With r2SCAN+rVV10, we obtain for Bi4Se3S3 (space group Pmn2_1) a density of 7.17 g/cm3, a signed distance to the hull of all other phases (positive above) of 13 meV per atom and a cohesion energy of 3.19 eV atom⁻¹. With r2SCAN+U, we obtain for MgZr5V4F30 (space group P-1) a density of 3.18 g/cm3 and a signed distance to the hull of all other phases (positive above) of 3 meV per atom. With r2SCAN, we obtain for FeV2Se4 (space group Cmmm) a density of 5.56 g/cm3, a signed distance to the hull of all other phases (positive above) of 150 meV per atom, a cohesion energy of 4.13 eV atom⁻¹ and a D(EF) of 0.42 per eV per atom. With r2SCAN+rVV10, we obtain for Pd3Au2 (space group C2/m) a density of 15.10 g/cm3, a signed distance to the hull of all other phases (positive above) of 7 meV per atom, a cohesion energy of 4.27 eV atom⁻¹ and a D(EF) of 1.03 per eV per atom.